| Formula | Symmetry | Method | Computed electronic band gap [eV] |
|---|---|---|---|
| cubic PbZrO3 | Pm-3m | DFT (PBEsol) | 2.3 |